First-principles data

When the (20-1) surface of Cs2PaF7 (C2/c) (ending in F over F) is calculated with r2SCAN, the surface formation energy is 0.20 J m-2.